DFT (LDA) run on Au₅Mo (C2/m) finished: density of states within about 0.4 eV of the Fermi energy = 0.699 states/eV per atom, DOS spin polarization near E_F = 6.55 %, largest local magnetic moment (spin contribution) = 0.361 μ_B
DFT-PBEsol run on ScZrRuZn (F-43m) finished: average volume per atom = 17 Å^3/atom
DFT-HSE06 run on Zn₄PbSSe₄ (I4̄m2) finished: E_f = -0.7 eV/atom
SCAN run on Si₂Al (P4/mmm) finished: density of states within about 0.2 eV of the Fermi energy = 0.339 states/eV per atom, mean Fermi velocity ⟨v_F⟩ = 10.75 10⁵ m/s
DFT-PBEsol run on AlW (P6̄m2), same cell size and shape as TiAl finished: density of states within about 0.2 eV of the Fermi energy = 0.633 states/eV per atom, mean Fermi velocity ⟨v_F⟩ = 6.162 10⁵ m/s
MACE-MPA-0 (machine-learned potential) run on Na₃SbTe₃ (R3m) (remark: doubtful: it relaxed to a cell whose proportions differ from the given one's by over 8%) finished: average volume per atom = 36 Å^3/atom
MACE-MPA-0 (machine-learned potential) run on FeCu4S4 (I-42m) (remark: without LO-TO splitting) finished: highest Γ-point phonon frequency = 335 cm^-1
mBEEF run on AlCuLa₂ (Pmm2) finished: calculated VBM–CBM gap = 0.0 eV
DFT-HSE06 run on Zr₂Sc₈CdMg (I4/mmm), ε_biax = -0.8% in the (110) plane finished: calculated VBM–CBM gap = 0.0 eV
DFT-r2SCAN run on BaSrW2O8 (I-4m2) (remark: without LO-TO splitting) finished: highest Γ-point phonon frequency = 972 cm^-1
HISS run on Mo₄S₇Se (Cm) finished: calculated VBM–CBM gap = 1.4 eV
PET-OMAD-S (machine-learned potential) run on GaKSe₂ (C2/c), ε_biax = +2.4% in the (001) plane finished: E_strained − E_unstrained = 2.440 meV atom⁻¹, average in-plane stress (tensile positive) = 0.522 GPa
PET-MAD-S 1.6 (machine-learned potential) run on IrNbSi (F4̄3m) finished: isotropic shear modulus μ (Hill approximation) = 82.72 GPa, Young's modulus E in the Hill approximation = 216.9 GPa, elastic constant C11 = 277.7 GPa, elastic constant C12 = 148.3 GPa, elastic constant C44 = 97.50 GPa, Poisson's ratio (Hill) = 0.311
r2SCAN+D3(BJ)-ATM run on GaAl₃SiO₈ (Cm) finished: mean clamped-ion dielectric constant = 3.037, directionally averaged long-wavelength refractive index = 1.743
DFT (LDA) run on Mg2SnS3 (P-3m1) finished: electron band mass = 0.36 mₑ
vdW-DF3-opt1 run on SrIrGe2 (R-3m) finished: average volume per atom = 21 Å^3/atom
DFT-PBEsol run on Ag2TlBSe4 (I-4) finished: K_0 = 62 GPa
DFT (LDA) run on Y₃SbTe₂ (P3̄m1), same cell size and shape as In₃SbTe₂ finished: density of states within about 0.2 eV of the Fermi energy = 0.467 states/eV per atom
HSEsol run on AgGe2P3 (Cm) finished: average volume per atom = 20 Å^3/atom
DFT-HSE06 run on GaInNa₂Se₄ (I4̄), at 0.5 gigapascals finished: average volume per atom = 28 Å^3/atom
DD-PBE0 run on BiSO (I4/mmm) finished: calculated VBM–CBM gap = 1.0 eV
PET-OMAD-S (machine-learned potential) run on AgAu₅Si (P4/mmm) finished: lowest optical phonon frequency at Γ (imaginary shown as negative) = 52.21 cm^-1
rVV10 run on SrGe2I6 (C2/m) (remark: doubtful) finished: m_h* (harmonic average over directions) = 0.827 mₑ
optB88-vdW run on In₃Zn₃Co₃Zr₂Hf (Imm2), ε_biax = +1.5% in the (001) plane finished: E_strained − E_unstrained = 1.640 meV atom⁻¹, average in-plane stress (tensile positive) = 1.157 GPa